NaAsSe2 in R-3m / PBEsol / G<sub>H</sub> 27.64 GPa / Young's modulus (Voigt–Reuss–Hill average) 68.91 GPa / elastic constant C<sub>11</sub> 96.70 GPa / elastic constant C<sub>12</sub> 23.94 GPa / elastic constant C<sub>13</sub> 26.37 GPa